DFT results

Q: What does r²SCAN give for a-Si-La-Ti-O (cation ratio Si:La:Ti = 52:38:10) (remark: a learned potential made the glass)?
A: The low-frequency dielectric constant is 12.3.